Calculated properties

Crystal	Space group	Functional	Formation energy from the elements [eV per atom]	observed
RbNb3O8	P21/m	r²SCAN	-2.79	-
Ti4ON	I41md	r²SCAN	-1.70	-
In8(AsClF5)(AsF6)7	P1	r²SCAN	-2.22	-
Ru2Pt intermetallic	R-3m	r²SCAN	0.00	-
Ba3Y4O9 (barium yttrium oxide)	R-3	r²SCAN+rVV10	-3.52	-
MnGa2F6 (manganese gallium fluoride)	Imma	r²SCAN+U	-2.62	-
MgO (magnesium oxide)	F-43m	r²SCAN	-2.85	MgO (Fm-3m): formation enthalpy -601.7 kJ/mol, or -3.1181 eV/atom (298 K, coarse-crystalline)
GdBiBr6 (gadolinium bismuth bromide)	C2	r²SCAN+rVV10	-1.45	-
NaAg4F5 (sodium silver fluoride)	I4/m	r²SCAN	-1.51	-
V2O5	Pnma	r²SCAN	-2.45	V2O5 (Pmmn): formation enthalpy -1558 kJ/mol (298 K)
Ta2Au intermetallic	P42/mnm	r²SCAN	-0.07	-
Zn3Se2S	Cc	HSE06	-0.90	-
Y2Ni2In intermetallic	Cmmm	PBEsol	-0.55	-
GdRh3B2 (gadolinium rhodium boride)	P6/mmm	r²SCAN+rVV10	-0.75	-
Li10Mg4O9 (lithium magnesium oxide)	P42/nmc	r²SCAN	-2.28	-
La5Bi3 intermetallic	P63/mcm	r²SCAN	-1.00	-
Sr6HfO8	Fm-3m	r²SCAN	-3.18	-
Hf12TiN7 (hafnium titanium nitride)	R-3	r²SCAN	-1.35	-
1T-Li2MnO2	-	r²SCAN+U	-2.00	-
Tl2Mo2TeO9	P21/c	r²SCAN+rVV10	-1.67	-
Hf3Ta2Ge3 (hafnium tantalum germanide)	P63/mcm	PBEsol	-0.67	-
FeIr3 intermetallic	I4/mmm	r²SCAN	0.20	-
Ba5In4Bi5	P4nc	r²SCAN	-0.84	-
La3Nb2N6	I4/mmm	r²SCAN	-1.56	-
Sr7PbBi2O2 (strontium lead bismuth oxide)	I4/mmm	r²SCAN+rVV10	-1.72	-
La5V3O7S6	Pmmn	r²SCAN+rVV10	-2.85	-
Ta2W4Mo intermetallic	R-3m	r²SCAN	-0.13	-
Li16Mn7ZrTe8O48	R3	r²SCAN+U	-1.82	-
HfNbB3 (hafnium niobium boride)	Cmcm	r²SCAN	-0.98	-
Lu11HfSb3SiO28	C2/m	HSEsol	-3.21	-
CuCd2GaS4	I-42m	HSE06	-0.73	-
La2NiGa10 intermetallic	I4/mmm	r²SCAN+rVV10	-0.56	-